Computed values

Task: estimate the r²SCAN result for palladium(II) fluoride (PdF2) [Pbcn].
Answer: shear elastic modulus 20.8 GPa and modulus of elasticity 58 GPa

Task: estimate the r²SCAN result for lithium tetrafluoroborate (LiBF4) [R3].
Answer: shear elastic modulus 3 GPa and modulus of elasticity 9 GPa

Q: What does r²SCAN give for AgLu3N [Pm-3m]?
A: The shear elastic modulus is 59 GPa and the modulus of elasticity is 149 GPa.

Q: What does PBE give for Be2Cu7Y4Si7 [P4mm]?
A: The shear elastic modulus is 63 GPa and the modulus of elasticity is 159 GPa.

Q: What does r²SCAN give for LiNdTeS [R-3m]?
A: The shear elastic modulus is 20 GPa and the modulus of elasticity is 52 GPa.

Q: What does PBE give for Al5CrTi2 [I4/mmm]?
A: The shear elastic modulus is 78.9 GPa and the modulus of elasticity is 190 GPa.

Q: What does r²SCAN give for europium orthotantalate (EuTaO4) [P2/c]?
A: The shear elastic modulus is 73 GPa and the modulus of elasticity is 189 GPa.

Task: estimate the r2SCAN+rVV10 result for Na2Cs2SiSe4 [Ibam].
Answer: shear elastic modulus 8 GPa and modulus of elasticity 21 GPa

Task: estimate the PBE result for spinel mercury chromite.
Answer: shear elastic modulus 44 GPa and modulus of elasticity 120 GPa

Task: estimate the r²SCAN result for Ni3Ga [Pm-3m].
Answer: shear elastic modulus 91 GPa and modulus of elasticity 237 GPa

Task: estimate the r²SCAN result for NaBSe2 [C2/m].
Answer: shear elastic modulus 5.8 GPa

Task: estimate the r²SCAN result for NbCsTeO6 [Ima2].
Answer: shear elastic modulus 84 GPa and modulus of elasticity 204 GPa